DFT results

SrCu2Al3 in P6/mmm, (0001) surface | r2SCAN (remark: on the SrCu2 side of (0001), O next to Sr, H to Cu and Sr) | barrier to splitting adsorbed H2O in r2SCAN: 0.52 eV | transition-state energy for splitting H2O in r2SCAN: -0.183 eV
(213) Ta<sub>5</sub>GeSi<sub>2</sub> surface in No. 140 | r2SCAN (remark: on (213), next to Ta) | barrier to splitting adsorbed H2O in r2SCAN: 0.29 eV | energy of H2O's fragments side by side in r2SCAN: -3.58 eV | transition-state energy for splitting H2O in r2SCAN: -0.959 eV
Zr2Te in C2/m, (001) surface | r2SCAN (remark: on (001), next to Zr) | barrier to splitting adsorbed H2O in r2SCAN: 0.60 eV | energy of H2O's fragments side by side in r2SCAN: -2.05 eV | transition-state energy for splitting H2O in r2SCAN: -0.169 eV
(101) YRu<sub>2</sub>B<sub>2</sub> surface in No. 70 | r2SCAN (remark: on (101), O next to Y, H to B and Y) | barrier to splitting adsorbed H2O in r2SCAN: 0.11 eV | transition-state energy for splitting H2O in r2SCAN: -1.029 eV